W2RuNi, (100) film, about 8 Å thick ({110} on the underlying tetragonal axes), with Ir for the outermost Ni by HISS => density of states within about 0.2 eV of the Fermi level 0.662 states/eV per atom